First-principles data

Within PBEsol ΔSCF on r2SCAN+rVV10 geometries, a Cl atom (bonded to Hf of the surface; accepting an H bond from O) of reacted GeCl4 (split into Cl3Ge (on Hf and O) and Cl (on Hf)) on hydroxylated monoclinic HfO$_{2}$($\bar{1}$11) surface (2.3 terminal OH/nm², 2.3 bridging OH/nm²) (0.76 nm⁻² coverage) (remark: its lab check passed, but had no case like this; other products may be lower) is found to have a Cl 2p3/2 core ionization energy (relative to the vacuum level of the surface with no adsorbate, calibrated using one experimental peak) of 202.98 eV.
CH$_{3}$CH(CH$_{3}$)OH(ads) → CH$_{3}$CH(CH$_{3}$)O(ads) + H(ads) on Ru(0001) with 1.3 nm⁻² of preadsorbed 2,3-dimethylbutadiene (1.59 nm² cell, dmbd: 2,3-dimethylbutadiene) was studied in harmonic transition-state theory on r2SCAN+rVV10//rev-vdW-DF2 (remark: the same calculation in rev-vdW-DF2 missed its lab check on clean surfaces' barriers; any barrier to entering the layer is left out; may be too fast, as any rise to the separated fragments isn't counted), where its common logarithm of the reaction probability per surface collision from the gas phase at 300 °C, layer blocking not included equals 0.0.
The B-P pair (B$_{\mathrm{Ge}}$–P$_{\mathrm{Ge}}$) in Ge (at the measured lattice, charge 0, C3v symmetry, atom: the defect's B, with 1 P and 3 Ge as neighbours) was studied in r²SCAN, where its highest single-atom vibrational wavenumber with all other atoms frozen equals 504 cm^-1, its middle principal Einstein frequency of the atom with the rest of the lattice held fixed equals 503 cm^-1 and its Einstein wavenumber along the softest principal axis (all other atoms fixed) equals 475 cm^-1.
ZrO$_{2}$ (polar orthorhombic, No. 29) doped with Sr and Mo on 3.12% and 3.12% of the cation sites respectively (zero stress, single Zr$_{30}$SrMoO$_{64}$ SQS, homogeneous polarization switching via the tetragonal phase) was studied in r²SCAN (remark: not checked against measurements), where its polarization switching barrier equals 22.7 meV per formula unit, its energy of the polarization-reversed state with respect to the starting state, for a fixed dopant arrangement equals -7.8 meV per formula unit and its c-axis spontaneous polarization, half the polarization change on switching equals 48.3 μC/cm2.
Within RPBE on rescaled r2SCAN geometries, a free-standing 0.48 nm diameter [110] nanowire of Ta2Si in I4/mcm (10 atoms per repeat, as Ta6Si4, 300 K, current along the wire) (remark: not checked against measurements) is found to have a ballistic Landauer conductance at μ − E$_{F}$ = -0.2 eV of 2.67 G₀, a ballistic Landauer conductance at μ − E$_{F}$ = -0.1 eV of 2.21 G₀, a ballistic Landauer conductance at μ − E$_{F}$ = +0.1 eV of 1.93 G₀ and a ballistic Landauer conductance at μ − E$_{F}$ = +0.2 eV of 2.23 G₀.
Within PBEsol on HSE06 geometries, the Si-vacancy pair (Si$_{\mathrm{Al}}$–V$_{\mathrm{Al}}$) in AlN (charge +1, spin 3/2, about C1 symmetry, nucleus: Al with 4 N at 1.87 to 1.89 Å, 1.87 Å from the atom with the most spin) (remark: the ground state is unsure; the isotropic part lacks core polarization) is found to have a ²⁷Al Fermi contact coupling A$_{iso}$ of -8.35 MHz and a ²⁷Al dipolar hyperfine coupling b (A$_{∥}$ = a$_{iso}$ + 2b) of 0.36 MHz.
In_i in amorphous Ni$_{60}$Nb$_{40}$ (largest interstitial voids as initial sites, relaxed, arithmetic mean over sites) was studied in r²SCAN (remark: this method missed its lab check; a learned potential made the glass; single hops understate the barrier to diffusion), where its lowest hopping barrier (single jump) equals 1.47 eV.
HNMe2 adsorbed on bare Si(111), with adatoms and rest atoms (2×2) (coverage 0.65 per nm², intact) was studied in r2SCAN+rVV10 (remark: this method missed its lab check), where its adsorption energy (negative if bound) equals -1.36 eV.
gaseous Y(NMe2)3 (name: tris(dimethylamido)yttrium) was studied in binary-encounter-Bethe (BEB) theory on G0W0 levels//ωB97X-D3(BJ) (remark: not checked against measurements), where its electron-impact TICS at 8 eV equals 0.139 Å², its electron-impact TICS at 10 eV equals 1.43 Å², its electron-impact TICS at 12 eV equals 3.15 Å², its electron-impact TICS at 15 eV equals 6.39 Å², its electron-impact TICS at 20 eV equals 13.4 Å² and its electron-impact TICS at 30 eV equals 23.1 Å².
Ga-site-doped GaP (F-43m) with 7.7×10²⁰ Mg atoms per cm³ (3.12% of that sublattice) (periodic dopants in the neutral charge state, lattice vectors of the r2SCAN-relaxed undoped host, spin-orbit effects omitted) was studied in LAK on r2SCAN geometries (remark: the same calculation in HSE06 missed its lab check), where its calculated hole-induced band gap change in the pristine host (jellium model, equal carrier density) equals 0.021 eV, its hole optical mass in the jellium-doped pure host at equal carrier density equals 0.489 m₀ and its unscreened plasma energy of the undoped host at the same hole concentration with a jellium background equals 1.48 eV.
A substitutional Sc atom in diamond (C) (spin-1/2 center with charge 0, near-Cs symmetry) was studied in PBEsol on HSE06 geometries, where its integrated spin density summed over all C sites equals 0.85 electrons and its integrated spin density summed over all Sc sites equals 0.15 electrons.
Within HSE06 on r2SCAN geometries, an O atom (bonded to 1 In and 2 Ga; 3.15 Å from the defect) at interstitial H (charge -1; as H on metal; nearest metals Ga at 1.6 Å, Ga at 1.8 Å, Ga at 2.9 Å, Ga at 3.1 Å and In at 3.2 Å) in amorphous In-Ga mixed oxide with a molar In-to-Ga ratio of 1:2 (remark: such values missed their lab check; a learned potential made the glass; usually not the lowest form at this charge; includes a lasting rearrangement of the glass) is found to have a C_Q (e²qQ/h) of ¹⁷O of 6.48 MHz.
Within TASK, V_O defect in the interface region of a-SiO$_{2}$ on a-InGaZnO$_{4}$, interface model 2 (d$_{int}$ = 0.5 Å (in a-InGaZnO$_{4}$, from interface #1)) (remark: one site in one model; a metastable level in HSE06; the glass itself may hold the carrier; includes a wider rearrangement of the stack; the carrier is trapped on other atoms nearby; the same calculation in HSE06 missed its lab check) is found to have an E(-1/-2) − E$_{V}$, with E$_{V}$ of amorphous InGaZnO$_{4}$ of 2.05 eV.
Hf$_{0.5}$Zr$_{0.5}$O$_{2}$ (polar orthorhombic, No. 29) doped with Al on 3.12% of cation sites and H on 1.56% of anion sites (zero stress, one Zr$_{16}$Hf$_{15}$AlO$_{63}$H special quasirandom structure (SQS)) was studied in LDA (remark: not checked against measurements), where its mean high-frequency relative permittivity equals 5.31.
An ordered monolayer of C6H6O (R-OH → RO* + ½ H2, R = phenyl) on bare (111)-oriented iridium surface (molecules packed at 4.49 per nm², 2 to a cell) was studied in optB88-vdW on rev-vdW-DF2 geometries (remark: not checked against measurements; noisy by about 0.05 eV), where its φ (uncoated substrate) equals 5.77 eV.
Within r²SCAN, an added bromine atom in amorphous TiSi (in one cell, at the highest saddle of the easiest endless path, with nearby atoms Ti 2.43, Si 2.53, Ti 2.64, Si 2.68, Ti 2.79, Ti 2.80, Ti 2.82 Å away, without zero-point energy) (remark: not checked against measurements; a site's energy may be too low, if the glass itself settled; a most stable site has a host atom moved to another place, and a lower one may have been missed; for H in metallic glasses such barriers are mostly above the measured ones; a learned potential made the glass) is found to have a diffusion energy barrier of 3.21 eV.
The reaction Cr(CH3)* + 2 F* → Cr vacancy + CrF2(CH3)(g) at a top Cr atom (originally bonded to 5 F) on CrF3(01-12) at its fivefold site (1.27 nm² cell) was studied in HSE06-D3(BJ)//r2SCAN+rVV10 (remark: not checked against measurements; includes a rearrangement of the surface), where its E$_{des}$(etch product) equals 5.34 eV.
the dissociation step *Hf(NH$_{3}$)Cl$_{3}$ → *HfCl$_{3}$ + *NH$_{3}$ on the (100) facet of HfN terminated by both Hf and N was studied in r2SCAN+rVV10//rev-vdW-DF2 (remark: this method puts whole depositions too far uphill), where its Δ$_{r}$E for separately adsorbed species equals 0.09 eV.
A Zn atom (bonded to 5 O; 3.65 Å from the defect) at interstitial H (charge -1; as H on metal; nearest metals Zn at 1.8 Å, In at 1.9 Å, In at 2.3 Å, Zn at 2.8 Å and Zn at 3.2 Å) in amorphous In-Zn mixed oxide with a molar In-to-Zn ratio of 1:2 was studied in r²SCAN (remark: not checked against measurements; a learned potential made the glass; usually not the lowest form at this charge; includes a lasting rearrangement of the glass; without the cell's charged background, about 0.2 eV higher per unit of positive charge; with the core hole its sign may differ), where its Zn 1s binding energy shift in the initial-state approximation, relative to the Zn mean in the pristine film equals -0.20 eV and its Zn 1s binding energy shift in the initial-state approximation, relative to the same atom without the defect equals 0.12 eV.
Within r2SCAN+rVV10, SiMe3Cl adsorbed on bare tetragonal W2N(001), of the β-Mo2N type (coverage 0.68 per nm², intact) (remark: the surface is metastable, as it has a lower form; at best metastable, as a reacted form is lower in r2SCAN+rVV10) is found to have an E$_{def}$(surface) of 0.07 eV, an E$_{def}$(adsorbate) of 0.07 eV, a ΔE$_{int}$ of the deformed adsorbate and slab of -1.14 eV and a nonlocal vdW term of the adsorption energy of -0.50 eV.
gaseous Zr(vinyl)4 (name: tetravinylzirconium) was studied in CCSD(T)//ωB97X-D3(BJ) (remark: not checked against measurements), where its VIE equals 9.01 eV, its first adiabatic ionization energy (cation relaxes to a rearranged structure) equals 5.34 eV, its electron affinity E(optimized neutral) − E(optimized anion) equals 0.56 eV and its anion vertical detachment energy equals 0.90 eV.
Within ωB97M-V/C-PCM//B3LYP-D4, Ga-O scission by HO$_{2}$⁻(aq) (no O-O scission in the anion, Ga$_{2}$O$_{3}$ modeled as the cluster Ga(OH)$_{2}$(H$_{2}$O)-OGa(OH)$_{2}$(H$_{2}$O)) (explicit solvation by 3 further H2O, 1 mol dm⁻³ etchant, mechanism in which the metal first coordinates the new ligand) (remark: this method missed its lab check; includes the metal's uptake of water; the metal may hold too few waters; forms with a further bridge, which can be much lower, were left out) is found to have a free energy of TS1 (Ga–O formation with H transfer) relative to the isolated reactants at 25 °C of -37.6 kJ mol⁻¹, a G$_{rel}$ of the intermediate after coordination of a new non-water ligand to the metal and before bond cleavage (25 °C, reference: separated reactants) of -74.9 kJ mol⁻¹ and a Gibbs free energy change ΔG on going from the separated reactants to the second TS (Ga–O scission) at 25 °C of -41.2 kJ mol⁻¹.
Within r2SCAN+rVV10, (Sr, Sn) co-doped layered hexagonal GaN with 4.17% Sr and 4.17% Sn on the cation sites, layers held flat (zero stress, one Ga$_{44}$Sr$_{2}$Sn$_{2}$N$_{48}$ special quasirandom structure (SQS)) is found to have a Q$_{Bader}$(Ga), mean of 1.69 e, a Q$_{Bader}$(Sr), mean of 1.41 e, a Q$_{Bader}$(Sn), mean of 2.14 e and a Q$_{Bader}$(N), mean of -1.70 e.
P substituting for Ni at the coincidence interface of Si-terminated NiSi2(111) with O-terminated α-quartz SiO2(0001) (one solute atom per 0.88 nm², matched at 7:4 surface cells, rotated by 19.1°, SiO2 strained by 2.4% and 2.4%) was studied in PBEsol (remark: not checked against measurements; an idealized interface, with no sites tried inside the SiO2; the partner has distorted; may depend strongly on the coverage; the solute relaxes over 1 Å off that site), where its segregation energy at the most stable site, relative to a substitutional site in bulk NiSi$_{2}$ (negative = favorable segregation) equals -1.99 eV.